Computed values

Compound, Symmetry, Case, Theory, Remark, Result
HfZrO₄, Pc, "defect pair of aluminum incorporated on the hafnium sublattice and lanthanum incorporated on the hafnium sublattice (Al(Hf)–La(Hf)), ordered alloy, lowest-energy configuration for each charge state", r2SCAN, not checked against measurements, "lowest principal value of the elastic dipole (positive if it expands the crystal) (charge -2, Fermi level at the valence band top) 4.0 eV; middle principal value of the elastic dipole (positive if it expands the crystal) (charge -2, Fermi level at the valence band top) 14.4 eV; highest principal value of the elastic dipole (positive if it expands the crystal) (charge -2, Fermi level at the valence band top) 23.1 eV"
zinc-blende GaAs, F-43m, "As on Ga's site next to Mg on Ga's site, in its lowest form at each charge", r2SCAN, -, transition level above valence band (0/-1) 0.79 eV; pressure coefficient of the transition level's height above the valence band (0/-1) 21 meV/GPa; pressure coefficient of the transition level's depth below the conduction band (0/-1) 89 meV/GPa